Formula; Space group; System; Theory; Result
ZrTi2N4; Cmcm; -; PET-OMat-S (machine-learned potential); "shear modulus (Hill average) 150.7 GPa; Young's modulus (Hill average) 375.0 GPa; Poisson's ratio (Hill average) 0.244; longitudinal speed of sound in a polycrystal 9.010 km/s; transverse speed of sound in a polycrystal 5.243 km/s; elastic Debye temperature 790.5 K"
Y6As2Sb3Bi; P-1; -; DFT-PBEsol; density of states within about 0.4 eV of the Fermi level 0.168 states/eV per atom
Mo4GaGeC2; P-6m2; (11-20) surface plane, 7.7 Å thick film; DFT-r2SCAN; surface energy 2.16 J/m2
4H hexagonal Ag; -; Sb(Ag) defect (site 1 of 2), substitution level 1/36; DFT-HSE06; density of states within about 0.4 eV of the Fermi level 0.250 states/eV per atom